Crystal	Symmetry	Case	Theory	Remark	Result
Ca2NF	P-3m1	-	PBE+D3(BJ)	doubtful	reciprocal of the direction-averaged inverse hole effective mass 1.345 m0
W4S3Se5	P3m1	+2.25% uniaxial strain along [0001], other dimensions held	rev-vdW-DF2	-	reciprocal of the direction-averaged inverse hole effective mass 0.980 m0; total energy per atom referenced to zero strain 1.166 meV atom⁻¹; σ (uniaxial, tension positive) 0.929 GPa
H4SnN2F2	C2/m	+0.75% shear strain between [001] and [010]	GLLB-SC	doubtful	reciprocal of the direction-averaged inverse hole effective mass 1.139 m0
Fe3RuSi4	R3	-	mBJ	doubtful: the gap is so narrow that the bands may be inverted	reciprocal of the direction-averaged inverse hole effective mass 2.228 m0
NbTaLi2O6	C2	+1% biaxial strain in the (100) plane	SCAN	doubtful	reciprocal of the direction-averaged inverse hole effective mass 1.491 m0
NaCu3OS	R3m	-	PBE+U+D3	doubtful	reciprocal of the direction-averaged inverse hole effective mass 1.824 m0
VCdAgO4	Pnma	-	PBE	doubtful	reciprocal of the direction-averaged inverse hole effective mass 3.052 m0
GeSi2	Cm	-0.75% uniaxial strain along [001]	LDA	-	reciprocal of the direction-averaged inverse hole effective mass 0.183 m0
ZnCdLi2P2	R3m	-3% uniaxial strain along [1-100]	PBE	-	reciprocal of the direction-averaged inverse hole effective mass 0.227 m0; total energy per atom referenced to zero strain 5.310 meV atom⁻¹; σ (uniaxial, tension positive) -3.219 GPa
InAl4N5	R3m	-	PBEsol	-	reciprocal of the direction-averaged inverse hole effective mass 0.707 m0
Zn4MgO5	P63mc	-	PBEsol	-	reciprocal of the direction-averaged inverse hole effective mass 0.828 m0; energy relative to the P3m1 ordering with 20% unlike pairs 0.166 meV atom⁻¹
W2Se3S	-	ultrathin sheet	PW91	-	reciprocal of the direction-averaged inverse hole effective mass 0.447 m0
BiSbAs2O10	P-1	+2% biaxial strain in the (100) plane	LAK	-	reciprocal of the direction-averaged inverse hole effective mass 2.768 m0
CaRbI3	Pnma	-	PBEsol	-	reciprocal of the direction-averaged inverse hole effective mass 0.725 m0
SnTi2Ba3O9	Amm2	+1.6% uniaxial strain along [001]	PBE	doubtful	reciprocal of the direction-averaged inverse hole effective mass 1.435 m0
α-MgCl2	R-3m	-	LDA+SOC	doubtful	reciprocal of the direction-averaged inverse hole effective mass 1.158 m0